At the r2SCAN+rVV10 level, rhombohedral Na8OBr3Cl3 (R-3m) shows an O 2p PDOS per atom integrated over occupied states of 5.5, a mean energy of the filled oxygen 2p states measured from the valence band edge of -0.14 eV, a Br 4p PDOS per atom integrated over occupied states of 5.7, a mean energy of the filled bromine 4p states measured from the valence band edge of -2.56 eV, a Cl 3p PDOS per atom integrated over occupied states of 5.8 and a mean energy of the filled chlorine 3p states measured from the valence band edge of -3.20 eV.
At the DFT-r2SCAN level, tetragonal Ir5Ru3 (I-4m2) shows a Ru 4d PDOS per atom integrated over occupied states of 7.2, a normalized first moment of the occupied Ru 4d projected density of states about E_F of -3.28 eV, an Ir 5d PDOS per atom integrated over occupied states of 7.8 and a normalized first moment of the occupied Ir 5d projected density of states about E_F of -3.93 eV.
According to DFT-r2SCAN, cubic AuMg23Y6 (Fm-3m) has an Y 4d PDOS per atom integrated over occupied states of 2.5, a normalized first moment of the occupied Y 4d projected density of states about E_F of -1.24 eV, an Au 5d PDOS per atom integrated over occupied states of 9.5 and a normalized first moment of the occupied Au 5d projected density of states about E_F of -5.34 eV.
According to DFT-r2SCAN, Cu2In2O5 (Pna21) has an O 2p PDOS per atom integrated over occupied states of 5.0 and a mean energy of the filled oxygen 2p states measured from the valence band edge of -3.55 eV.
At the DFT-r2SCAN level, tetragonal PtPd14Mg (P4/mmm) shows a Pd 4d PDOS per atom integrated over occupied states of 9.3, a normalized first moment of the occupied Pd 4d projected density of states about E_F of -2.57 eV, a Pt 5d PDOS per atom integrated over occupied states of 8.9 and a normalized first moment of the occupied Pt 5d projected density of states about E_F of -3.04 eV.
At the r2SCAN+U level, monoclinic MnLa2O6 (C2/c) shows a La 5d PDOS per atom integrated over occupied states of 1.1, a mean energy of the filled lanthanum 5d states measured from the valence band edge of -2.27 eV, a La 4f PDOS per atom integrated over occupied states of 0.2, a mean energy of the filled lanthanum 4f states measured from the valence band edge of -1.39 eV, a Mn 3d PDOS per atom integrated over occupied states of 4.8 and a mean energy of the filled manganese 3d states measured from the valence band edge of -5.08 eV.
According to DFT-r2SCAN, Y2NbRu5Si2 (P4/mbm) has a Si 3p PDOS per atom integrated over occupied states of 2.6 and a normalized first moment of the occupied Si 3p projected density of states about E_F of -4.07 eV.
According to r2SCAN+rVV10, C8H10O3 (P-1) has a C 2p PDOS per atom integrated over occupied states of 2.7, a mean energy of the filled carbon 2p states measured from the valence band edge of -5.41 eV, a H 1s PDOS per atom integrated over occupied states of 0.7, a mean energy of the filled hydrogen 1s states measured from the valence band edge of -6.03 eV, an O 2p PDOS per atom integrated over occupied states of 4.5 and a mean energy of the filled oxygen 2p states measured from the valence band edge of -5.39 eV.
According to DFT-r2SCAN, orthorhombic InRh2Sc6 (Immm) has an In 5p PDOS per atom integrated over occupied states of 2.9 and a normalized first moment of the occupied In 5p projected density of states about E_F of -2.01 eV.
According to r2SCAN+rVV10, Li2PaSe3 (Immm) has a Pa 6d PDOS per atom integrated over occupied states of 2.4, a Pa 5f PDOS per atom integrated over occupied states of 1.8, a mean energy of the filled protactinium 5f states measured from the valence band edge of -1.08 eV, a Se 4p PDOS per atom integrated over occupied states of 4.7 and a mean energy of the filled selenium 4p states measured from the valence band edge of -3.15 eV.
At the DFT-r2SCAN level, orthorhombic ZnPdYb (Pnma) shows a Zn 3d PDOS per atom integrated over occupied states of 10 and a normalized first moment of the occupied Zn 3d projected density of states about E_F of -7.39 eV.
According to DFT-r2SCAN, YCu2In3 (P6/mmm) has an In 5p PDOS per atom integrated over occupied states of 2.5 and a normalized first moment of the occupied In 5p projected density of states about E_F of -3.70 eV.
According to DFT-r2SCAN, tetragonal Pt2Pd4Y2B (I4/mmm) has a B 2p PDOS per atom integrated over occupied states of 2.5 and a normalized first moment of the occupied B 2p projected density of states about E_F of -5.22 eV.
At the DFT-r2SCAN level, Ag3GeP7 (P21/m) shows an Ag 4d PDOS per atom integrated over occupied states of 9.8, a mean energy of the filled silver 4d states measured from the valence band edge of -4.82 eV, a Ge 4s PDOS per atom integrated over occupied states of 1.5, a mean energy of the filled germanium 4s states measured from the valence band edge of -8.86 eV, a Ge 4p PDOS per atom integrated over occupied states of 2.6 and a mean energy of the filled germanium 4p states measured from the valence band edge of -4.27 eV.
According to DFT-r2SCAN, MgZnW2N4 (P-3m1) has a Zn 3d PDOS per atom integrated over occupied states of 10, a mean energy of the filled zinc 3d states measured from the valence band edge of -7.80 eV, a W 5d PDOS per atom integrated over occupied states of 4.0, a mean energy of the filled tungsten 5d states measured from the valence band edge of -4.76 eV, a N 2p PDOS per atom integrated over occupied states of 4.4 and a mean energy of the filled nitrogen 2p states measured from the valence band edge of -5.47 eV.
According to DFT-r2SCAN, orthorhombic Co2CrScSb2 (Pmn2_1) has a Sb 5s PDOS per atom integrated over occupied states of 1.6, a normalized first moment of the occupied Sb 5s projected density of states about E_F of -9.99 eV, a Sb 5p PDOS per atom integrated over occupied states of 3.8 and a normalized first moment of the occupied Sb 5p projected density of states about E_F of -3.48 eV.
At the DFT-r2SCAN level, monoclinic La2Sr3Ge4 (P2_1/c) shows a La 5d PDOS per atom integrated over occupied states of 2.2, a mean energy of the filled lanthanum 5d states measured from the valence band edge of -1.89 eV, a La 4f PDOS per atom integrated over occupied states of 0.2, a mean energy of the filled lanthanum 4f states measured from the valence band edge of -1.07 eV, a Ge 4s PDOS per atom integrated over occupied states of 1.5 and a mean energy of the filled germanium 4s states measured from the valence band edge of -7.73 eV.
At the DFT-r2SCAN level, monoclinic Pt2YGe3 (C2/m) shows a Ge 4p PDOS per atom integrated over occupied states of 2.7 and a normalized first moment of the occupied Ge 4p projected density of states about E_F of -3.89 eV.
At the DFT-r2SCAN level, Sr3Au4Al2 (C2/m) shows an Au 5d PDOS per atom integrated over occupied states of 9.8, a normalized first moment of the occupied Au 5d projected density of states about E_F of -4.87 eV, an Al 3p PDOS per atom integrated over occupied states of 2.7 and a normalized first moment of the occupied Al 3p projected density of states about E_F of -2.66 eV.
According to DFT-r2SCAN, rhombohedral Al6PtDy2Si4 (R-3m) has a Dy 5d PDOS per atom integrated over occupied states of 2.2, a normalized first moment of the occupied Dy 5d projected density of states about E_F of -3.04 eV, a Pt 5d PDOS per atom integrated over occupied states of 9.0, a normalized first moment of the occupied Pt 5d projected density of states about E_F of -4.83 eV, an Al 3p PDOS per atom integrated over occupied states of 2.0 and a normalized first moment of the occupied Al 3p projected density of states about E_F of -4.56 eV.
At the DFT-r2SCAN level, monoclinic TaTi3Sc2N6 (C2/m) shows a Sc 3d PDOS per atom integrated over occupied states of 1.6, a normalized first moment of the occupied Sc 3d projected density of states about E_F of -4.53 eV, a Ti 3d PDOS per atom integrated over occupied states of 2.4, a normalized first moment of the occupied Ti 3d projected density of states about E_F of -3.86 eV, a Ta 5d PDOS per atom integrated over occupied states of 3.1 and a normalized first moment of the occupied Ta 5d projected density of states about E_F of -4.78 eV.
At the DFT-r2SCAN level, cubic AlCuNiZr (F-43m) shows an Al 3p PDOS per atom integrated over occupied states of 2.6 and a normalized first moment of the occupied Al 3p projected density of states about E_F of -3.07 eV.
At the DFT-r2SCAN level, cubic PdEuSi (P2_13) shows a Si 3p PDOS per atom integrated over occupied states of 2.8 and a normalized first moment of the occupied Si 3p projected density of states about E_F of -2.72 eV.
According to DFT-r2SCAN, ZrAuSn2 (P4/nmm) has a Zr 4d PDOS per atom integrated over occupied states of 3.2, a normalized first moment of the occupied Zr 4d projected density of states about E_F of -2.10 eV, an Au 5d PDOS per atom integrated over occupied states of 9.7, a normalized first moment of the occupied Au 5d projected density of states about E_F of -4.95 eV, a Sn 5s PDOS per atom integrated over occupied states of 1.4 and a normalized first moment of the occupied Sn 5s projected density of states about E_F of -7.63 eV.
At the r2SCAN+U level, triclinic CuBiCsF6 (P1) shows a Cu 3d PDOS per atom integrated over occupied states of 9.1, a mean energy of the filled copper 3d states measured from the valence band edge of -2.56 eV, a F 2p PDOS per atom integrated over occupied states of 5.7 and a mean energy of the filled fluorine 2p states measured from the valence band edge of -2.47 eV.
According to DFT-r2SCAN, Ti9GaAl2 (P4/mmm) has an Al 3p PDOS per atom integrated over occupied states of 2.6 and a normalized first moment of the occupied Al 3p projected density of states about E_F of -2.51 eV.
According to DFT-r2SCAN, Chevrel-phase Mo6DySe8 has a Dy 5d PDOS per atom integrated over occupied states of 1.7, a Mo 4d PDOS per atom integrated over occupied states of 5.2, a normalized first moment of the occupied Mo 4d projected density of states about E_F of -2.46 eV, a Se 4p PDOS per atom integrated over occupied states of 4.4 and a normalized first moment of the occupied Se 4p projected density of states about E_F of -3.58 eV.
According to DFT-r2SCAN, trigonal YCaIO6 (P-31c) has an Y 4d PDOS per atom integrated over occupied states of 1.1, a mean energy of the filled yttrium 4d states measured from the valence band edge of -2.53 eV, an I 5p PDOS per atom integrated over occupied states of 1.4, a mean energy of the filled iodine 5p states measured from the valence band edge of -5.73 eV, an O 2p PDOS per atom integrated over occupied states of 5.0 and a mean energy of the filled oxygen 2p states measured from the valence band edge of -1.94 eV.
At the DFT-r2SCAN level, monoclinic TcPaO5 (C2/c) shows an O 2p PDOS per atom integrated over occupied states of 4.7 and a normalized first moment of the occupied O 2p projected density of states about E_F of -3.76 eV.
At the DFT-r2SCAN level, 6H-Ir2LuBa3O9 shows a Ba 5p PDOS per atom integrated over occupied states of 5.9, a normalized first moment of the occupied Ba 5p projected density of states about E_F of -12.06 eV, a Lu 5d PDOS per atom integrated over occupied states of 1.4, a normalized first moment of the occupied Lu 5d projected density of states about E_F of -3.82 eV, a Lu 4f PDOS per atom integrated over occupied states of 14 and a normalized first moment of the occupied Lu 4f projected density of states about E_F of -2.84 eV.
According to r2SCAN+rVV10, monoclinic ThNaCsTe3 (P2_1/m) has a Cs 5p PDOS per atom integrated over occupied states of 6.0, a mean energy of the filled cesium 5p states measured from the valence band edge of -8.13 eV, a Th 6d PDOS per atom integrated over occupied states of 2.4, a Th 5f PDOS per atom integrated over occupied states of 0.6, a mean energy of the filled thorium 5f states measured from the valence band edge of -0.69 eV and a Te 5s PDOS per atom integrated over occupied states of 1.7.
According to DFT-r2SCAN, monoclinic Pt2Rh2W (C2/m) has a W 5d PDOS per atom integrated over occupied states of 4.8, a normalized first moment of the occupied W 5d projected density of states about E_F of -3.35 eV, a Rh 4d PDOS per atom integrated over occupied states of 8.2, a normalized first moment of the occupied Rh 4d projected density of states about E_F of -2.95 eV, a Pt 5d PDOS per atom integrated over occupied states of 8.8 and a normalized first moment of the occupied Pt 5d projected density of states about E_F of -4.00 eV.